Calculated properties

transition-state theory on HSE06-D3(BJ)//r2SCAN+rVV10 run on methylated amorphous SiO2 (a model of SiOCH), with 2.8 Si-CH3 and 1.4 OH per nm², reaction O-[C5H10F3Si]* + Ru(EtCp)2 → O-Ru(EtCp)* + [C5H10F3Si]EtCp (Ru(EtCp)2 = bis(ethylcyclopentadienyl)ruthenium) at a full inhibitor layer of (dimethylamino)dimethyl(3,3,3-trifluoropropyl)silane (bound by SiMe2(C2H4CF3)(NMe2) + H* → SiC5H10F3* + C2H7N; 0.7 per nm²), 1.45 nm² cell, gas at 10 Pa (remark: not checked against measurements; a higher saddle may lie on the way; from a constrained structure, not a true saddle; one patch of a glass that a learned potential made; the slab may have a lower form; with estimated vibrations) finished: log10 of the rate constant of the reaction from the adsorbed state in s⁻¹ (250 °C) = -20.0
transition-state theory on ωB97M-V//r2SCAN+rVV10 run on hydroxylated (-111) surface of monoclinic ZrO₂, with 4.5 bridging OH groups per nm², reaction Ru(tmm)(CO)3 → Ru(tmm)(CO)2* + CO (Ru(tmm)(CO)3 = tricarbonyl(trimethylenemethane)ruthenium) at a full inhibitor layer of butanethiol (bound by BuSH + OH* → C4H9S* + H2O; 3.0 per nm²), 1.33 nm² supercell, gas pressure 10 Pa (remark: not checked against measurements; an unconfirmed saddle; with estimated vibrations) finished: log10 of the rate constant of the reaction from the adsorbed state in s⁻¹ (250 °C) = -6.0
transition-state theory on optB88-vdW//r2SCAN+rVV10 run on bare W(110), reaction Mo(NMe2)4 → Mo(NMe2)3* + NMe2* (Mo(NMe2)4 = tetrakis(dimethylamido)molybdenum) at a full inhibitor layer of (dimethylamino)trimethylsilane (bound by SiMe3(NMe2) → SiC5H14N* + ½ H2; 2.0 per nm²), 1.48 nm² cell, gas at 10 Pa (remark: not checked against measurements; the inhibitors move aside, over an unknown barrier; with estimated vibrations) finished: log10 of the rate constant of the reaction from the adsorbed state in s⁻¹ (250 °C) = -14.3
transition-state theory on optB88-vdW//r2SCAN+rVV10 run on bare Ru(0001) surface, reaction Ru(tmm)(CO)3 → Ru(tmm)(CO)2* + CO* (Ru(tmm)(CO)3 = tricarbonyl(trimethylenemethane)ruthenium) at a full inhibitor layer of ethanol (bound by EtOH → C2H5O* + ½ H2; 5.7 per nm²), less one molecule per cell,, 1.57 nm² supercell, gas pressure 10 Pa (remark: not checked against measurements; from a constrained structure, not a true saddle; the inhibitors move aside, over an unknown barrier; the rate leaves out the wait in a deeper state, so may be far too fast; the top may be a constrained point on the way into the layer; with estimated vibrations) finished: log10 of the rate constant of the reaction from the adsorbed state in s⁻¹ (250 °C) = 6.1
transition-state theory on ωB97M-V//r2SCAN+rVV10 run on AlN(0001) with three NH₂ and one NH₃ per four surface Al atoms, reaction N-H* + Hf(MeCp)2Me(OMe) → N-Hf(MeCp)2Me* + MeOH (with that N pulled off the surface, so that the unit has no bond to the surface; Hf(MeCp)2Me(OMe) = methoxo(methyl)bis(methylcyclopentadienyl)hafnium), 1.00 nm² supercell, gas pressure 10 Pa (remark: r2SCAN+rVV10 missed its lab check on sticking probabilities; a higher saddle may lie on the way; the polar slab has an unscreened field; with estimated vibrations) finished: log10 of the rate constant of the reaction from the adsorbed state in s⁻¹ (250 °C) = -10.6
transition-state theory on HSE06-D3(BJ)//r2SCAN+rVV10 run on amorphous HfO₂ film surface with an areal OH density of 6.7/nm², reaction O-H* + butanal → O-(butanal·H)*, 1.19 nm² supercell, gas pressure 10 Pa (remark: r2SCAN+rVV10 missed its lab check on sticking probabilities; one patch of a glass that a learned potential made; other bonds change too; with estimated vibrations) finished: log10 of the rate constant of the reaction from the adsorbed state in s⁻¹ (250 °C) = 4.9
transition-state theory on optB88-vdW//r2SCAN+rVV10 run on bare Cu(111) surface, reaction MeSO3H → CH3O3S* + H* (by C-H scission; MeSO3H = methanesulfonic acid), 0.88 nm² supercell, gas pressure 10 Pa (remark: r2SCAN+rVV10 missed its lab check on sticking probabilities; with estimated vibrations) finished: log10 of the rate constant of the reaction from the adsorbed state in s⁻¹ (250 °C) = -1.4
transition-state theory on optB88-vdW//r2SCAN+rVV10 run on clean TiN(100), reaction [C5H7O2]* + RuO4 → [C5H7O2]O2RuO2* at a full inhibitor layer of acetylacetone (enol) (bound by Hacac → C5H7O2* + ½ H2; 3.4 per nm²), 1.78 nm² supercell, gas pressure 10 Pa (remark: not checked against measurements; each molecule is taken to wait as the bound ion; its electronic state is in doubt; the adsorbed precursor is ionized, so this holds only at about one per cell; with estimated vibrations) finished: log10 of the rate constant of the reaction from the adsorbed state in s⁻¹ (250 °C) = -0.3